Calculated properties

(001)-oriented monoclinic lanthanum orthoantimonate surface in C2/c, #15, 10.2 Å film by HISS => calculated band gap 4.6 eV
(010)-oriented monoclinic La<sub>3</sub>NPBi surface in P2<sub>1</sub>/m, #11, 8.6 Å film by vdW-DF-cx => calculated band gap 0.6 eV
(010)-oriented monoclinic Sr<sub>2</sub>Ni<sub>2</sub>Sn<sub>2</sub>N surface in C2/m, #12, 6.2 Å film by GGA-PBEsol => calculated band gap 0.0 eV
Y2C electride in R-3m, (11-20) surface, 5.3 Å film by GGA-PBEsol => calculated band gap 0.0 eV; vs lab value: bulk Y2C (R-3m): band gap = 0 eV (metallic, no gap)
monoclinic Sb<sub>3</sub>AsSe<sub>8</sub> in Cm, #8 by r2SCAN+D3(BJ) => calculated band gap 0.7 eV
(110)-oriented beta-Sr<sub>2</sub>GeN<sub>2</sub> surface, 9.7 Å film by r²SCAN => calculated band gap 0.6 eV
Cd4AtCl7 in P1 by HISS+SOC => calculated band gap 3.4 eV
LaIr2SnSb in P4/nmm by rev-vdW-DF2 => calculated band gap 0.0 eV
(110)-oriented tetragonal YSc<sub>4</sub> surface in I4/m, #87, 10.4 Å film by HSE => calculated band gap 0.0 eV
(010)-oriented monoclinic Sc<sub>2</sub>MnFeCGe<sub>2</sub> surface in Cm, #8, 7.3 Å film by HSE => calculated band gap 0.0 eV
(10-10)-oriented hexagonal Ba<sub>2</sub>CuZn surface in P6<sub>3</sub>/mmc, #194, 11.6 Å film by HISS => calculated band gap 0.0 eV
IrCo2NiGa4 in R-3m by r2SCAN+rVV10 => calculated band gap 0.0 eV